First-principles data

* wurtzite Si₀.₅Ge₀.₅ in P6₃mc, under +2.4% shear between [11-20] and [0001]: RS-DDH calculated Eg 0.82 eV; vs observed: Si0.5Ge0.5 (alloy, amorphous): optical gap = 1.43 eV (film, hydrogenated a-Si,Ge:H, about 50 at.% Ge, magnetron sputtered, Tauc plot)
* trigonal NbMo₃C₂N₂ in P-3m1: MACE-MPA-0 (machine-learned potential) lowest zone-center optical phonon frequency (negative if imaginary) 68.74 cm⁻¹
* rhombohedral Sc₄In₃N₇ in R3m, -4.5% [0001] uniaxial strain: DFT (r2SCAN) lowest zone-center optical phonon frequency (negative if imaginary) 75.27 cm⁻¹, ε∞ (isotropic average) 8.510, long-wavelength refractive index n∞ averaged over polarisation directions 2.917
* triclinic K₃LuBrCl₅ in P1: HISS calculated Eg 6.77 eV
* rhombohedral YTa₃Al₈ in R3m, with the lattice vectors of YZr₃Al₈: DFT (r2SCAN) mean nearest-neighbor separation 2.746 Å, Ta-site bond length averaged over the 16 nearest neighbours 3.163 Å
* orthorhombic Ga₂Al₂N₃P in Cmm2, biaxial ε∥ = +1.5%, (001) plane: PET-MAD-S 1.6 (machine-learned potential) (remark: without LO-TO splitting) maximum zone-center phonon frequency (no LO-TO splitting) 619 cm⁻¹
* tetragonal Cs₂KZrOH₅ in I4mm: SevenNet-l3i5 (machine-learned potential) V/N 21.5 Å³/atom
* ScIn2Al in I-4m2: LAK average DOS within approximately ±0.2 eV of the Fermi level 0.517 states/eV per atom, average Fermi velocity 7.185 10⁵ m/s
* cubic CaPb₃F₈ in Pm-3m: DFT (PBEsol) ε∞ (isotropic average) 3.167, long-wavelength refractive index n∞ averaged over polarisation directions 1.780, birefringence (ne − no) 0.000
* MgZn4S5 in I-4m2: PET-MAD-S 1.6 (machine-learned potential) lowest zone-center optical phonon frequency (negative if imaginary) 64.71 cm⁻¹
* rhombohedral Be₃Hg₂SSe₄ in R3m: PET-OMAD-S (machine-learned potential) V/N 20.5 Å³/atom
* trigonal AuPd₄In in P3m1: DFT (PBEsol) elastic tensor component C33 290.9 GPa, elastic tensor component C44 45.39 GPa, ħω_p (directional average) 4.516 eV, in-plane Drude plasma frequency 4.648 eV, ωp ∥ c 4.241 eV, direction-averaged ρλ 10.54 10⁻¹⁶ Ω m²